Task: estimate the transition-state theory on r2SCAN+rVV10 result for the reaction Mo(NtBu)2(NMe2)2 → Mo(NtBu)2(NMe2)* + NMe2* (Mo(NtBu)2(NMe2)2 = bis(tert-butylimido)bis(dimethylamido)molybdenum) at a full inhibitor layer of ethanol (bound by EtOH → C2H5O* + ½ H2; 6.7 per nm²) on pristine W(110) (10 Pa gas pressure, 1.48 nm² cell) (remark: not checked against measurements; a higher saddle may lie on the way; a product has no bond to the surface, and might desorb; an unconfirmed saddle; the inhibitors move aside, over an unknown barrier; with estimated vibrations).
Answer: lg(r_net / s⁻¹) per site, competing pathways excluded, T = 150 °C -46.1, lg(r_net / s⁻¹) per site, competing pathways excluded, T = 250 °C -38.6 and lg(r_net / s⁻¹) per site, competing pathways excluded, T = 350 °C -33.4

Q: What does B2GP-PLYP-D3(BJ)//ωB97X-D3(BJ) give for gaseous PbOF2 (name: difluorooxolead) (remark: not checked against measurements)?
A: The vertical ionization potential is 11.35 eV, the adiabatic ionisation energy is 11.12 eV, the EA (vertical) is 2.57 eV and the adiabatic electron affinity is 4.09 eV.

Q: What does HSE06 give for interstitial H in amorphous Ga-Zn oxide (Ga:Zn = 2:1) (mean over sites) (remark: a learned potential made the glass; probably too shallow; leaves out levels buried in the valence band, so may be too shallow)?
A: The filled Kohn-Sham level of H relative to the conduction band minimum, charge -1 is -2.69 eV.

Q: What does r2SCAN-D4/SMD//B3LYP-D4 with no outer waters give for the complexation equilibrium [Ni(H₂O)₆]²⁺ + C₄H₄O₆²⁻ ⇌ [Ni(C₄H₄O₆)(H₂O)₅] + H₂O in water (ligand, in any protonation state: L-tartrate) (remark: the same calculation in ωB97M-V/SMD missed its lab check; the method's mean absolute error on like measurements is 8.8 log units)?
A: The log10 of the association constant at 25 °C is 11.5.

Task: estimate the LAK on r2SCAN geometries result for an O atom (bonded to 1 In, 1 Ga and 1 Zn at 1.91 to 2.13 Å) in amorphous InGaZnO4 of low density (5.53 g/cm³) (defect-free, quenched sample 2) (remark: such values missed their lab check; a learned potential made the glass).
Answer: oxygen-17 quadrupolar coupling C_Q 5.00 MHz

Task: estimate the HSE06//r2SCAN+rVV10 result for a rearranged, otherwise bare β-Ga₂O₃(010) slab with H adatoms at an areal density of 10.2 nm⁻² (1.37 nm^2 surface supercell) (remark: a rebuilt layer, which a real surface needn't reach).
Answer: energy of the highest occupied electronic state in the slab's upper half, with the vacuum level at zero -7.47 eV and E_LUMO − E_vac for the upper half of the slab -2.17 eV

Q: What does PBEsol ΔSCF on r2SCAN+rVV10 geometries give for a surface Hf atom (bonded to 6 O, and to O of the adsorbate; 1.8 Å below the adsorbate-free surface's top heavy atom; one of 2 alike) beside reacted acetylacetone (enol) (split into C5H7O2 (on Hf) and H (on O)) on (1̄11)-oriented monoclinic HfO₂ after surface hydroxylation (2.3 × 10¹⁴ terminal and 2.3 × 10¹⁴ bridging OH groups/cm²) (surface coverage 0.76 nm⁻²) (remark: its lab check passed, but had no case like this; its calibration, in a metal, may not carry over; other products may be lower; less sure for a transition metal in a compound)?
A: The Hf 4f7/2 core-level binding energy (CLBE, from the surface's pre-adsorption vacuum level, aligned to one measured peak) is 21.09 eV.

Task: estimate the B2GP-PLYP-D3(BJ)//ωB97X-D3(BJ) result for dissociative electron attachment to gas-phase Ge(GeH₃)Cl₃ yielding Ge(GeH₃)Cl₂⁻ + Cl (remark: not checked against measurements).
Answer: thermochemical reaction threshold ΔE(0 K) 0.80 eV

Task: estimate the ωB97X-D3(BJ) result for gaseous Ni(O)H⁺ (triplet, rearranged, cation of: hydridooxonickel).
Answer: Ni–O distance 1.692 Å, Ni–H distance 2.425 Å and H–Ni–O angle 18 degrees

Task: estimate the HSE06+rVV10 on r2SCAN+rVV10 geometries result for Na adatom on a free-standing 1T-SnS₂ monolayer with a nearest-neighbour S divacancy across the layer, one vacancy in the top and one in the bottom face (remark: not checked against measurements).
Answer: through-sheet diffusion barrier from where the atom lands 1.56 eV

Task: estimate the RPBE//rev-vdW-DF2 result for the reaction CoCp2* → Co(Cp)* + (Cp)* on Co(0001) (remark: it probably has a faster way to split; the saddle is mainly another motion than the bond's breaking).
Answer: forward barrier Ea,fwd, referenced to the adsorbed reactant 1.58 eV and transition-state energy referenced to the vapor-phase reactant 1.45 eV

Q: What does r2SCAN give for an In atom (bonded to 5 O at 2.08 to 2.21 Å) in amorphous 1:1:2 indium-gallium-zinc oxide (quenched sample no. 2, free of defects) (remark: such values missed their lab check, which had only other elements; a learned potential made the glass)?
A: The QCC C_Q for In-115 is -108 MHz and the EFG asymmetry parameter η is 0.87.

Q: What does r2SCAN+rVV10 give for the 180° domain wall parallel to (101̄0) in Al₀.₉₂₆Zn₀.₀₃₇Ti₀.₀₃₇N (wurtzite, P6_3mc) (zigzag inversion domain wall IDB*, one random distribution of the alloying elements, 216 sites in the model)?
A: The ⟨d(Al)⟩ in the domain interior is 1.891 Å, the ⟨d(Zn)⟩ in the domain interior is 2.018 Å, the ⟨d(Ti)⟩ in the domain interior is 1.919 Å, the average aluminum bond length at the domain wall is 1.885 Å, the average zinc bond length at the domain wall is 2.026 Å and the average titanium bond length at the domain wall is 1.915 Å.

Task: estimate the TASK on r2SCAN geometries result for Br-doped SnO₂ (P42/mnm, 3.12% of O sites substituted, 1.7×10²¹ cm⁻³) (periodic array of neutral dopants, at the undoped r2SCAN lattice, site symmetry m, no spin-orbit coupling) (remark: not checked against measurements; another form is close in energy, and other methods may prefer it).
Answer: rms electron–defect scattering matrix element of the dopant multiplied by supercell volume Ω, for q = 0.82 Å⁻¹ at 1.90 eV from the conduction band edge 41 eV Å³

Task: estimate the ωB97X-D3(BJ) result for gaseous Zr(NMe2)3⁺ (singlet, cation of: tris(dimethylamido)zirconium).
Answer: r(Zr-N) (center to ligand) 1.980 Å and N-Zr-N bond angle 113 degrees

Q: What does transition-state theory on HSE06-D3(BJ)//r2SCAN+rVV10 give for bis(ethylcyclopentadienyl)ruthenium adsorbed on a full inhibitor layer of ethanol (bound by EtOH + OH* → C2H5O* + H2O; 5.6 per nm²) on Cu2O(100) with 5.6 bridging OH per nm² (a model of copper's native oxide) (1.43 nm² cell) (remark: not checked against measurements; with estimated vibrations)?
A: The common logarithm of k_des in s⁻¹ for the molecularly adsorbed species leaving intact at 150 °C is 12.4.

Q: What does r2SCAN give for a random bcc W0.917Ti0.083 alloy?
A: The mean q_Bader(W) is -0.11 e and the mean q_Bader(Ti) is 1.26 e.

Q: What does ωB97M-V//ωB97X-D3(BJ) give for the gas-phase unimolecular decomposition of the RuF₂(CO) cation to RuF(CO) + F⁺ (remark: not checked against measurements)?
A: The dissociation energy D_0 is 12.41 eV.

Task: estimate the r2SCAN+rVV10 result for the reaction HfCl4 → HfCl3* + Cl* at a full inhibitor layer of iodoethane (bound by EtI → C2H4* + I* + ½ H2; 2.5 per nm²), less one molecule per cell, on pristine Ru(0001) (simulation cell cross-section 1.57 nm²) (remark: not checked against measurements).
Answer: reaction energy from the separated reactants to the adsorbed products -2.73 eV

Q: What does PBEsol give for Ir self-diffusion along the coincidence interface of Ir(111) with Si-terminated 3C-SiC(111) (4:3 supercell match, relative rotation 30°, with the strain (1.9% and 1.9%) applied to SiC) (remark: the same calculation in r2SCAN missed its lab check; an idealized interface)?
A: The Evf of Ir is 1.52 eV and the E^f_SIA (Ir) is 3.60 eV.

Task: estimate the r2SCAN-D4//PBE0-D3(BJ) result for the gas-phase reaction SiCl2(PMe3) → SiCl2 + PMe3 (remark: not checked against measurements).
Answer: BDE_298 119.3 kJ/mol

Q: What does r2SCAN+rVV10//rev-vdW-DF2 give for cyclo[C(CH3)(SiCl3)CHCHCHCH] adsorbed on Si-terminated PtSi(011) (axes b < a < c) (remark: the same calculation in rev-vdW-DF2 missed its lab check)?
A: The adsorption energy, with more negative values meaning stronger binding is -2.21 eV and the formation energy (gas-phase reference states: CH₄, SiH₄, HCl, H₂) is 2.55 eV.

Task: estimate the rev-vdW-DF2 result for the dissociation of adsorbed RuO₃(OH) into adsorbed RuO₄ and adsorbed H on the Ru/Si-terminated (110) surface of CsCl-type RuSi.
Answer: breaking O-H bond distance at the TS 1.43 Å, ν‡ (magnitude of the imaginary frequency, fixed slab) 1159 cm^-1, q_Bader(ads) at the TS -3.75 e and ZPE correction to Ea,fwd -0.17 eV

Q: What does r2SCAN+rVV10 give for the reaction OH* + HCOOH → O2CH* + H2O on methylated amorphous SiO2 (a model of SiOCH), with 2.8 Si-CH3 and 1.4 OH per nm² (1.45 nm² cell) (remark: one patch of a glass that a learned potential made; the saddle covers only part of the step; the slab may have a lower form)?
A: The partial charge of the reacting Si atom at the transition state from Bader analysis is 3.36 e and the partial charge of the reacting H atom at the transition state from Bader analysis is 0.65 e.